Formula, Symmetry, Case, Functional, Result
Co2Fe3Ga3, R3m, at a pressure of 3 GPa, PBEsol+DMFT, maximum dynamically screened moment of a d shell in the paramagnetic state 2.372 Bohr magnetons; maximum instantaneous local moment of a d shell 2.639 Bohr magnetons
Cu2NiSn3, Cmmm, -, PBEsol+DMFT, maximum dynamically screened moment of a d shell in the paramagnetic state 0.048 Bohr magnetons; maximum instantaneous local moment of a d shell 0.935 Bohr magnetons; mass enhancement m*/m 1.073